Calculated properties

Y2N (space group R-3m)
functional: r2SCAN+D4
maximum local magnetic moment: 0.13 μ_B
magnetization: 0.00 T
absolute spin polarisation at the Fermi level: 0.00 %
energy of the lowest non-ferromagnetic order relative to the ferromagnetic state: -14 meV per magnetic atom